α-cristobalite SiO<sub>2</sub>(101) surface with 4.9 single silanol groups per nm², band of the O-C stretch of CH3 bonded to O (mixed with the skeletal bend at Si bonded to C and three O; 2 modes per cell) at the reacting site after the step O-H* + SiPh(OMe)3 → O-SiPh(OMe)2* + MeOH, cell covering 1.6 square nanometres / r2SCAN+rVV10 (remark: the product may have lower forms) / mean bond distance of the stretching bonds 1.435 Å / bond-parallel Cartesian force constant k<sub>∥</sub> between the two bonded atoms 19.6 eV/Å² / relative weight of the specified vibration in the band 44 %
Si (001) (2×1 phase, H-capped elsewhere), band of the symmetric C-H stretch of CH3 bonded to Si (one mode per cell) at the reacting site after the step SiH3CH3(g) → SiH2CH3* + H* (at the two atoms of one dimer (bare Ge and bare Ge)), cell covering 2.4 square nanometres / rev-vdW-DF2 (remark: the product may have lower forms) / mean bond distance of the stretching bonds 1.102 Å